formula  symmetry  case  experimental value  functional  remark  surface energy per unit area [J/m^2]
tetragonal magnesium acetylide (MgC2)  I4/mmm  (001) face, 16.9 Å thick  -  r2SCAN  -  1.1
cubic palladium diselenide  -  (001) face, 6.2 Å thick  -  optB86b-vdW  doubtful: it includes the strain energy of another functional's geometry  0.5
orthorhombic WCoP  Pnma  (010) face, 7.4 Å thick  -  BLYP  doubtful: it includes the strain energy of another functional's geometry  1.9
tetragonal CoSc2  I4/mcm  (101) face, 8.4 Å thick  -  SevenNet-l3i5 (machine-learned potential)  -  0.8
thortveitite-type yttrium pyrosilicate  -  (110) face, 5.4 Å thick  -  PET-OMat-S (machine-learned potential)  -  1.0
monoclinic Zn3STe2  Cm  (010) face, 6.3 Å thick  -  PET-MAD-S 1.6 (machine-learned potential)  -  0.4
hexagonal Sn3Rb  P63/mmc  (0001) face, 5.4 Å thick  -  vdW-DF-cx  doubtful: it includes the strain energy of another functional's geometry  0.3
monoclinic zirconium dioxide  -  (001) face, 8.0 Å thick  ZrO2 (monoclinic, P21/c): mean surface energy = 3.4 J/m² (surface enthalpy, anhydrous surface, averaged over facets, calorimetry on nanoparticles)  PBE  -  1.1
rhombohedral gallium(III) nitride (GaN)  R-3m  (11-20) face, 9.4 Å thick  -  PBE+D3(BJ)  doubtful: it includes the strain energy of another functional's geometry  1.9
tetragonal CoLiAs  P4/nmm  (001) face, 12.3 Å thick  -  WC  doubtful: it includes the strain energy of another functional's geometry  0.4
trigonal VSi3C4  P3m1  (11-20) face, 7.8 Å thick  -  PBE  -  2.3
rutile hafnia  P42/mnm  (001) face, 6.4 Å thick  -  revTPSS  doubtful: it includes the strain energy of another functional's geometry  1.7
hexagonal Si2CGe  P63mc  (10-10) face, 8.8 Å thick  -  PBEsol  -  0.6
tetragonal Hf4CN2  I-4m2  (100) face, 4.5 Å thick  -  PET-OMAD-S (machine-learned potential)  -  1.7
trigonal Ga2AlIn3P3As3  P31m  (10-10) face, 6.2 Å thick  -  r2SCAN  doubtful: it includes the strain energy of another functional's geometry  0.6
orthorhombic TiZrSi4  Amm2  (010) face, 7.2 Å thick  -  PET-OMat-S (machine-learned potential)  -  1.8
orthorhombic MoTi  Cmmm  (010) face, 7.0 Å thick  -  PBEsol  doubtful: it includes the strain energy of another functional's geometry  2.5
monoclinic zirconium titanate (ZrTiO4)  P2/c  (001) face, 5.1 Å thick  -  r2SCAN  -  1.1
tetragonal ditantalum silicide (Ta2Si)  I4/mcm  (101) face, 5.9 Å thick  -  PET-OMat-S (machine-learned potential)  -  2.5
tetragonal yttrium oxyfluoride  -  (100) face, 3.8 Å thick  -  PBEsol  -  0.9
MnP-type chromium monophosphide  Pnma  (100) face, 10.6 Å thick  -  PBE  doubtful: it includes the strain energy of another functional's geometry  2.5
trigonal Cd2AsCl  P3m1  (11-20) face, 9.0 Å thick  -  LDA  doubtful: it includes the strain energy of another functional's geometry  0.2
orthorhombic Ge3Si2C  Imm2  (100) face, 9.1 Å thick  -  PW91  doubtful: it includes the strain energy of another functional's geometry  1.1
β-silver(I) telluride  P21/c  (001) face, 15.2 Å thick  -  PBEsol  -  0.5